At the r2SCAN + Boltzmann transport with a constant mean free path level, NbSiAs (P4/nmm) (r2SCAN structure) (remark: this method missed its lab check; the mean Hall coefficient's sign depends on the scattering that is assumed; the bands' parts of the mean Hall coefficient nearly cancel, so unequal scattering could change even its sign) shows an ordinary Hall coefficient R0 at 295 K in a weak field parallel to a (negative for electron-like carriers) of -8.56 ×10⁻¹⁰ m³/C, an ordinary weak-field Hall coefficient at 295 K with the field along the c axis (negative for electron-like carriers) of 17.6 ×10⁻¹⁰ m³/C and an ordinary RH at 295 K (low-field limit, directional average, negative if electron-like) of 0.157 ×10⁻¹⁰ m³/C.
At the PBEsol + Boltzmann transport with a constant relaxation time level, D019 Cd₃Mg (r2SCAN structure) (remark: the same calculation in r2SCAN missed its lab check on Hall coefficients for a constant mean free path) shows an ordinary Hall coefficient R0 at 295 K in a weak field parallel to a (negative for electron-like carriers) of 1.30 ×10⁻¹⁰ m³/C, an ordinary weak-field Hall coefficient at 295 K with the field along the c axis (negative for electron-like carriers) of 1.63 ×10⁻¹⁰ m³/C and an ordinary RH at 295 K (low-field limit, directional average, negative if electron-like) of 1.41 ×10⁻¹⁰ m³/C.
According to PBEsol + Boltzmann transport with a constant relaxation time, L12 ZnPt₃ (r2SCAN structure) (remark: the same calculation in r2SCAN missed its lab check on Hall coefficients for a constant mean free path) has a low-field Hall coefficient R0 at T = 295 K of 0.886 ×10⁻¹⁰ m³/C.
According to HSE06 + Boltzmann transport with a constant mean free path, Ni2Ga3 (P-3m1) (r2SCAN structure) (remark: the same calculation in r2SCAN missed its lab check) has an ordinary Hall coefficient R0 at 295 K in a weak field parallel to a (negative for electron-like carriers) of 1.40 ×10⁻¹⁰ m³/C, an ordinary weak-field Hall coefficient at 295 K with the field along the c axis (negative for electron-like carriers) of 2.70 ×10⁻¹⁰ m³/C and an ordinary RH at 295 K (low-field limit, directional average, negative if electron-like) of 1.83 ×10⁻¹⁰ m³/C.
At the PBEsol + Boltzmann transport with electron-phonon scattering level, Al₂RhLi (Fm-3m) (remark: the same calculation in r2SCAN missed its lab check on Hall coefficients for a constant mean free path) shows a low-field Hall coefficient R0 at T = 295 K of 0.660 ×10⁻¹⁰ m³/C and a phonon-limited μH(295 K) of 7.9 cm² V⁻¹ s⁻¹.
According to LAK + Boltzmann transport with a constant relaxation time, L21 InAu₂Sc (r2SCAN structure) (remark: the same calculation in r2SCAN missed its lab check on Hall coefficients for a constant mean free path; the mean Hall coefficient's sign depends on the scattering that is assumed) has a low-field Hall coefficient R0 at T = 295 K of -0.286 ×10⁻¹⁰ m³/C.
According to r2SCAN+SOC + Boltzmann transport with a constant mean free path, CsCl-type PdCa (r2SCAN structure) (remark: the same calculation in r2SCAN missed its lab check) has a low-field Hall coefficient R0 at T = 295 K of -1.08 ×10⁻¹⁰ m³/C.
According to LAK + Boltzmann transport with a constant mean free path, Ag₂SrSi₂ (I4/mmm) (r2SCAN structure) (remark: the same calculation in r2SCAN missed its lab check; a component's sign depends on the scattering that is assumed) has an ordinary Hall coefficient R0 at 295 K in a weak field parallel to a (negative for electron-like carriers) of -0.624 ×10⁻¹⁰ m³/C, an ordinary weak-field Hall coefficient at 295 K with the field along the c axis (negative for electron-like carriers) of 0.145 ×10⁻¹⁰ m³/C and an ordinary RH at 295 K (low-field limit, directional average, negative if electron-like) of -0.368 ×10⁻¹⁰ m³/C.
According to HSE06 + Boltzmann transport with a constant relaxation time, LaAg2 (Imma) (r2SCAN structure, axes a < b < c) (remark: the same calculation in r2SCAN missed its lab check on Hall coefficients for a constant mean free path; a component's sign depends on the scattering that is assumed) has an ordinary Hall coefficient R0 at 295 K in a weak field parallel to a (negative for electron-like carriers) of -2.86 ×10⁻¹⁰ m³/C, a low-field Hall coefficient R0 for H ∥ b at T = 295 K of 0.273 ×10⁻¹⁰ m³/C, an ordinary weak-field Hall coefficient at 295 K with the field along the c axis (negative for electron-like carriers) of 1.10 ×10⁻¹⁰ m³/C and an ordinary RH at 295 K (low-field limit, directional average, negative if electron-like) of -0.497 ×10⁻¹⁰ m³/C.
According to r2SCAN + Boltzmann transport with a constant mean free path, In₂PdLi (Fm-3m) (r2SCAN structure) (remark: this method missed its lab check) has a low-field Hall coefficient R0 at T = 295 K of 1.67 ×10⁻¹⁰ m³/C.
According to r2SCAN + Boltzmann transport with a constant mean free path, Sn₄Zr₅ (P6₃/mcm) (r2SCAN structure) (remark: this method missed its lab check; the bands' parts of the mean Hall coefficient nearly cancel, so unequal scattering could change even its sign; so anisotropic that a polycrystal's value can lie far from the mean) has an ordinary Hall coefficient R0 at 295 K in a weak field parallel to a (negative for electron-like carriers) of 1.92 ×10⁻¹⁰ m³/C, an ordinary weak-field Hall coefficient at 295 K with the field along the c axis (negative for electron-like carriers) of 6.54 ×10⁻¹⁰ m³/C and an ordinary RH at 295 K (low-field limit, directional average, negative if electron-like) of 3.46 ×10⁻¹⁰ m³/C.
At the HSE06 + Boltzmann transport with a constant mean free path level, HgHf₂ (I4/mmm) (r2SCAN structure) (remark: the same calculation in r2SCAN missed its lab check; the lattice has imaginary phonons at 295 K in one or more functionals; the mean Hall coefficient's sign depends on the scattering that is assumed) shows an ordinary Hall coefficient R0 at 295 K in a weak field parallel to a (negative for electron-like carriers) of 0.251 ×10⁻¹⁰ m³/C, an ordinary weak-field Hall coefficient at 295 K with the field along the c axis (negative for electron-like carriers) of 0.544 ×10⁻¹⁰ m³/C and an ordinary RH at 295 K (low-field limit, directional average, negative if electron-like) of 0.349 ×10⁻¹⁰ m³/C.